DFT results

Compound & Space group & System & Functional & Remark & Result \\
\hline
V2TiHfO8(100) slab & Cmmm & 9.7 Å slab & BEEF-vdW & doubtful: it includes the strain energy of another functional's geometry & surface energy γ 0.70 J/m2 \\
Ru2Ca2O7 & Imma & - & hybrid DFT (HSE06) & - & density of states N(E) averaged over approximately EF ± 0.4 eV 0.010 states/eV per atom; largest local spin magnetic moment μ_spin 1.857 μ_B \\